r2SCAN+rVV10 gives CaIn2Te4 [I422] a heat of formation of -0.79 eV per atom.
r2SCAN meta-GGA gives Ag2SrAs2 [I4/mmm] a heat of formation of -0.53 eV per atom.
r2SCAN meta-GGA predicts that NiSiSe [P2_13] has a heat of formation of -0.29 eV per atom.
Measurements on InTe (I4/mcm) find a formation enthalpy of -0.373 eV/atom (298 K). r2SCAN+rVV10 gives InTe [Fm-3m] a heat of formation of -0.39 eV per atom.
r2SCAN+rVV10 gives GeBrF [P2_12_12_1] a heat of formation of -1.35 eV per atom.
r2SCAN+rVV10 gives CuNiLaGe2 [I-4m2] a heat of formation of -0.66 eV per atom.
r2SCAN meta-GGA gives PbMgY [P4/nmm] a heat of formation of -0.48 eV per atom.
r2SCAN meta-GGA gives AlBeCo [P4/nmm] a heat of formation of -0.24 eV per atom.
r2SCAN meta-GGA predicts that brannerite-type V2ZnO6 has a heat of formation of -2.33 eV per atom.
When ZrCl2 (phase not stated) is measured, the formation enthalpy is -124 kcal/mol, or -1.79 eV/atom. r2SCAN+rVV10 gives 3R-ZrCl2 a heat of formation of -2.04 eV per atom.
r2SCAN meta-GGA predicts that MnReTi [P-3m1] has a heat of formation of -0.22 eV per atom.
r2SCAN meta-GGA predicts that PtLaP [P6_3/mmc] has a heat of formation of -1.55 eV per atom.